| compound | symmetry | system | functional | result |
|---|---|---|---|---|
| Zn2Y2Cu2As3P | Cm | -2% biaxial strain in the (001) plane | DFT-r2SCAN | energy relative to the unstrained cell 6.025 meV/atom; mean in-plane stress, positive in tension -2.569 GPa |
| gray selenium | - | biaxial ε$_{∥}$ = +4.5%, (0001) plane | PET-OMat-S+D3(BJ) (machine-learned potential) | energy relative to the unstrained cell 9.067 meV/atom; mean in-plane stress, positive in tension 1.155 GPa |
| BeGaAlSe$_{4}$ | I$\bar{4}$, tetragonal | biaxial ε$_{∥}$ = +0.8%, (001) plane | DFT-PBEsol | energy relative to the unstrained cell 0.646 meV/atom; mean in-plane stress, positive in tension 0.582 GPa |
| Zn$_{2}$HfO$_{4}$ | C2/m, monoclinic | biaxial ε$_{∥}$ = +1%, (010) plane | DFT-PBEsol | energy relative to the unstrained cell 1.913 meV/atom; mean in-plane stress, positive in tension 2.426 GPa |
| thortveitite-type indium disilicate | - | under uniaxial strain of +2% in the [001] direction, other dimensions fixed | r2SCAN+D3(BJ) | energy relative to the unstrained cell 3.598 meV/atom; uniaxial stress, positive in tension 4.808 GPa |
| GeBiTe$_{2}$Se | C2, monoclinic | biaxial ε$_{∥}$ = -0.5%, (001) plane | r2SCAN+D3(BJ) | energy relative to the unstrained cell 0.384 meV/atom; mean in-plane stress, positive in tension -0.381 GPa |
| 2H-tungsten disulfide | - | uniaxial strain ∥ [11$\bar{2}$0]: +2.25% | r2SCAN+rVV10 | energy relative to the unstrained cell 6.424 meV/atom; uniaxial stress, positive in tension 4.993 GPa |
| 3R-MoSe2 | R3m | +1.5% uniaxial strain along [1-100] | DFT (LDA) | energy relative to the unstrained cell 2.339 meV/atom; uniaxial stress, positive in tension 2.526 GPa |
| LaFe$_{2}$C$_{2}$ | I4/mmm, tetragonal | biaxial ε$_{∥}$ = +1.5%, (001) plane | MACE-MPA-0 (machine-learned potential) | energy relative to the unstrained cell 3.604 meV/atom; mean in-plane stress, positive in tension 3.160 GPa |
| Cu2Ga2STe3 | C2 | +2% biaxial strain in the (001) plane, other dimensions held | DFT-PBEsol | energy relative to the unstrained cell 8.200 meV/atom; mean in-plane stress, positive in tension 2.574 GPa |
| α-Bi$_{2}$SeO$_{5}$ | - | biaxial ε$_{∥}$ = -1.6%, (100) plane | PET-OMat-S+D3(BJ) (machine-learned potential) | energy relative to the unstrained cell 3.135 meV/atom; mean in-plane stress, positive in tension -1.921 GPa |
| boron monoselenide (BSe) | R$\bar{3}$m, rhombohedral | biaxial ε$_{∥}$ = +1.6%, (0001) plane | rev-vdW-DF2 | energy relative to the unstrained cell 6.633 meV/atom; mean in-plane stress, positive in tension 4.011 GPa |